Computed values

HISS run on Si DB (N_3 back-bonds) with added S near the SiO2/Si3N4 interface, 6.8 Å deep in a-Si3N4, measured from interface 1 (remark: one site in one model; a nearby site is lower; a lower state of another sort isn't counted; the site was built around H, so may be tight; a lower structure may be missing; the passivant also bonds to other atoms; its rebonding leaves an atom further out short of a bond; not checked against measurements) finished: energy released on binding a free S atom, with the defect in charge state 0 both before and after = 3.12 eV
HSE06 run on V_O with added S near the a-HfO2/a-InGaZn4O7 interface, 0.6 Å deep in a-InGaZn4O7, measured from interface 1 (remark: one site in one model; a nearby site is lower; a lower state of another sort isn't counted; includes a wider rearrangement of the stack; a lower structure may be missing; the passivant doesn't stay bonded at the defect; an unsure charge correction; not checked against measurements) finished: binding energy of S relative to a free S atom (positive if bound), Fermi level at the VBM of amorphous InGaZn4O7 = 10.55 eV, energy required to remove the S atom to a free atom, with the Fermi level at midgap of amorphous InGaZn4O7 = 5.60 eV
r²SCAN run on V_O with added S near the a-HfO2/a-InGa3Zn2O8 interface, 0.2 Å deep in a-HfO2, measured from interface 1 (remark: one site in one model; includes a wider rearrangement of the stack; a lower structure may be missing; the defect moves or rebonds away from this site; not checked against measurements) finished: binding energy of S relative to a free S atom (positive if bound), Fermi level at the CBM of amorphous InGa3Zn2O8 = 2.67 eV
r²SCAN run on Si dangling bond (backed by two O and one Si) with added S near the interface of SiO2 on Si(001) (model 2), 0.9 Å deep in a-SiO2, measured from interface 1 (remark: one site in one model; the defect moves or rebonds away from this site; the site was built around H, so may be tight; a lower structure may be missing; the passivant also bonds to other atoms; includes a wider rearrangement of the stack; its rebonding leaves an atom further out short of a bond; not checked against measurements) finished: binding energy relative to an isolated S atom with the Fermi level at the Si valence band maximum (positive = bound) = 2.53 eV
HISS run on SiO2 on Si0.75Ge0.25(001) strained to Si, Si dangling bond (backed by two Si and one Ge, a model of the Pb1 centre) with added S near the interface, 1.0 Å into the Si0.75Ge0.25 from interface 1 (remark: one site in one model; the site was built around H, so may be tight; a lower structure may be missing; the passivant also bonds to other atoms; its rebonding leaves an atom further out short of a bond; its depth differs with its charge; not checked against measurements) finished: energy released on binding a free S atom, with the defect in charge state +1 both before and after = 4.29 eV, energy released on binding a free S atom, with the defect in charge state 0 both before and after = 4.14 eV, energy cost of removing the bound S as a free atom with the Fermi energy at the valence band edge E_v of Si0.75Ge0.25 = 4.24 eV, binding energy with respect to free atomic sulfur for a mid-gap Fermi level in Si0.75Ge0.25 (positive means favourable) = 4.14 eV